## MoCo$_{2}$Al in Fm-3m
PBEsol+SOC results
electronic density of states near the Fermi level (within about 0.2 eV): 1.207 states/eV per atom
maximum atom-resolved spin moment: 1.101 μ_B
maximum absolute m$_{orb}$ over all atomic sites: 0.042 μ_B

## Rb$_{2}$TaCl$_{6}$ in Fm-3m
r2SCAN meta-GGA results
electronic density of states near the Fermi level (within about 0.2 eV): 1.083 states/eV per atom

## Ti$_{2}$AlN in P6$_{3}$/mmc, (10-10)-oriented surface, t$_{film}$ = 12.8 Å
MS-PBEl results
electronic density of states near the Fermi level (within about 0.2 eV): 0.666 states/eV per atom

## K$_{3}$WS$_{4}$ in I-43m, (0 0 1)-oriented surface, t$_{film}$ = 15.2 Å
HSE06 hybrid DFT results
electronic density of states near the Fermi level (within about 0.2 eV): 0.609 states/eV per atom

## WMoCr in P3m1, (11-20)-oriented surface, t$_{film}$ = 4.3 Å
r2SCAN meta-GGA results
remark: doubtful
electronic density of states near the Fermi level (within about 0.2 eV): 1.163 states/eV per atom

## Ta$_{3}$WMo in C2/m, (1 1 0)-oriented surface, t$_{film}$ = 8.6 Å
r2SCAN meta-GGA results
electronic density of states near the Fermi level (within about 0.2 eV): 0.814 states/eV per atom

## CrIr$_{2}$ in Cmcm
r²SCAN+rVV10 results
electronic density of states near the Fermi level (within about 0.2 eV): 0.677 states/eV per atom

## YScAs in P4/nmm, (1 0 1)-oriented surface, t$_{film}$ = 14.4 Å
r²SCAN+SOC results
electronic density of states near the Fermi level (within about 0.2 eV): 1.022 states/eV per atom

## TaAl in P6$_{3}$/mmc, (11-20)-oriented surface, t$_{film}$ = 8.7 Å
r2SCAN meta-GGA results
remark: doubtful
electronic density of states near the Fermi level (within about 0.2 eV): 0.622 states/eV per atom

## CaPd2InGa in P4/nmm, (100) surface, 6.5 Å film
HSE06 hybrid DFT results
electronic density of states near the Fermi level (within about 0.2 eV): 0.316 states/eV per atom

## LaPd$_{2}$Ga in P6$_{3}$/mmc
r2SCAN meta-GGA results
electronic density of states near the Fermi level (within about 0.2 eV): 0.508 states/eV per atom

## Hf4C3N, (110) film, about 11 Å thick ({100} on the underlying cubic axes), with Si for the outermost C
HSEsol results
electronic density of states near the Fermi level (within about 0.2 eV): 0.200 states/eV per atom

## BaCa$_{2}$Au$_{2}$ in Cmc2$_{1}$, (1 1 0)-oriented surface, t$_{film}$ = 8.3 Å
mBEEF results
remark: doubtful
electronic density of states near the Fermi level (within about 0.2 eV): 0.771 states/eV per atom

## Sc2Pt2Ga, (100) film, about 8 Å thick (on the ordered crystal's own axes), with Sn for the outermost Ga
optB88-vdW results
electronic density of states near the Fermi level (within about 0.2 eV): 0.594 states/eV per atom

## Y$_{5}$Sn$_{3}$ in I4/mcm, (1 0 0)-oriented surface, t$_{film}$ = 11.9 Å
DFT (PBEsol) results
electronic density of states near the Fermi level (within about 0.2 eV): 1.148 states/eV per atom

## Hf$_{2}$Zn$_{2}$Ga in P4/mbm
DFT-LDA results
electronic density of states near the Fermi level (within about 0.2 eV): 0.465 states/eV per atom

## Nb$_{5}$Te$_{4}$ in I4/m, (1 0 1)-oriented surface, t$_{film}$ = 3.4 Å
DFT-LDA results
electronic density of states near the Fermi level (within about 0.2 eV): 0.588 states/eV per atom

## ScCoPtGa in F-43m, (1 1 0)-oriented surface, t$_{film}$ = 6.5 Å
DFT (PBEsol) results
electronic density of states near the Fermi level (within about 0.2 eV): 0.788 states/eV per atom
DOS spin polarization near E$_{F}$: -10.95 %

## double perovskite Ba$_{2}$YMoO$_{6}$, (1 1 0)-oriented surface, t$_{film}$ = 8.8 Å
HSE06 hybrid DFT results
electronic density of states near the Fermi level (within about 0.2 eV): 0.381 states/eV per atom

## SrNiGe$_{3}$ in I4mm, (1 0 0)-oriented surface, t$_{film}$ = 4.3 Å
HSE06 hybrid DFT results
electronic density of states near the Fermi level (within about 0.2 eV): 0.477 states/eV per atom

## SrCa$_{2}$Ir in Cmcm, (0 0 1)-oriented surface, t$_{film}$ = 18.4 Å
mBEEF results
electronic density of states near the Fermi level (within about 0.2 eV): 0.490 states/eV per atom

## Ru$_{2}$GeSi in Fm-3m
HSE06 hybrid DFT results
electronic density of states near the Fermi level (within about 0.2 eV): 0.122 states/eV per atom

## copper gallium ditelluride in P3m1
DFT-LDA results
electronic density of states near the Fermi level (within about 0.2 eV): 0.261 states/eV per atom
Fermi velocity averaged over the Fermi surface: 3.278 10⁵ m/s

## TaWMo$_{2}$ in Immm
DFT-LDA results
electronic density of states near the Fermi level (within about 0.2 eV): 0.431 states/eV per atom
Fermi velocity averaged over the Fermi surface: 7.596 10⁵ m/s

## BaPdSbO6 in P312
r2SCAN meta-GGA results
electronic density of states near the Fermi level (within about 0.2 eV): 0.778 states/eV per atom
modulus of rigidity (Hill average): 35.81 GPa
isotropic Young's modulus in the Voigt–Reuss–Hill (VRH) scheme: 95.39 GPa
elastic constant C$_{11}$: 183.3 GPa
elastic constant C$_{12}$: 98.98 GPa
elastic constant C$_{13}$: 56.53 GPa

## VNi$_{2}$Al in P4/mmm, (1 1 0)-oriented surface, t$_{film}$ = 9.3 Å
DFT (PBEsol) results
electronic density of states near the Fermi level (within about 0.2 eV): 0.837 states/eV per atom

## Hf$_{2}$AlC MAX phase
DFT (PBEsol) results
electronic density of states near the Fermi level (within about 0.2 eV): 0.301 states/eV per atom

## Ca$_{4}$Se$_{3}$ in R-3m
SG4 results
electronic density of states near the Fermi level (within about 0.2 eV): 0.201 states/eV per atom

## Nb$_{3}$Mo$_{2}$Ru, slab cut parallel to the (010) plane, thickness ≈ 14 Å, indexed as {110} in the underlying cubic cell
MVS results
remark: doubtful
electronic density of states near the Fermi level (within about 0.2 eV): 0.656 states/eV per atom

## BaPt$_{4}$Al$_{4}$ in I4/m, (0 0 1)-oriented surface, t$_{film}$ = 9.2 Å
DFT (PBEsol) results
remark: doubtful
electronic density of states near the Fermi level (within about 0.2 eV): 0.508 states/eV per atom

## LaNi$_{4}$Ge$_{2}$ in I4/mcm, (1 0 1)-oriented surface, t$_{film}$ = 5.2 Å
r2SCAN meta-GGA results
electronic density of states near the Fermi level (within about 0.2 eV): 0.726 states/eV per atom

## MnGeS$_{4}$ in C2/m, ultrathin sheet, 1L nanosheet
rVV10 results
electronic density of states near the Fermi level (within about 0.2 eV): 0.218 states/eV per atom
DOS spin polarization near E$_{F}$: 7.87 %
maximum atom-resolved spin moment: 2.721 μ_B